PBEsol gives W2RuCo3 [R-3m] (constrained to the Nb2RuCo3 lattice) a D(E) averaged from about 0.2 eV below to about 0.2 eV above EF of 1.536 states/eV per atom, a spin polarisation near the Fermi level of -17.96 % and a highest spin magnetic moment among all atomic sites of 0.740 μ_B.

HSE06 gives Sn4P5 [C2/m] a D(E) averaged from about 0.2 eV below to about 0.2 eV above EF of 0.323 states/eV per atom.